compound  symmetry  case  method  remark  result
Co1 Ru1 Te4  P2_1/c, No. 14  -  DFT (r2SCAN)  -  cobalt 3d occupation number per atom 7.9; occupied Co 3d band center relative to the Fermi level -1.88 eV; ruthenium 4d occupation number per atom 7.5; occupied Ru 4d band center relative to the Fermi level -2.37 eV; tellurium 5s occupation number per atom 1.8; occupied Te 5s band center relative to the Fermi level -12.10 eV
Ba3 Ho4 O9  R32, No. 155  -  DFT (r2SCAN)  4f levels left out  bandgap pressure coefficient αP 26.0 meV/GPa; calculated band gap volume deformation potential -2.99 eV; calculated derivative of the smallest direct gap with respect to ln V -2.99 eV; hydrostatic bulk modulus 115 GPa
CaCrF5  C2/c  -  r2SCAN+U  -  effective electron mass in the c direction 0.81 m0; electron effective mass along b 8.4 m0
Ge2 Ir1 Pr1  Immm, No. 71  Mössbauer hyperfine parameters of 193Ir  DFT (r2SCAN)  -  Ir isomer shift relative to Ir metal 0.06 mm/s